DFT results

PBE predicts that PSbScV (space group P6₃mc, hexagonal) (at p = 10 GPa) has a lattice parameter a of 3.528 angstrom, a lattice constant c of 12.78 angstrom, a density ρ of 5.995 g/cm^3, a mean nearest-neighbour distance of 2.461 angstrom, a smallest first-neighbour distance of phosphorus of 2.328 angstrom and a first-shell P bond distance (max.) of 2.491 angstrom.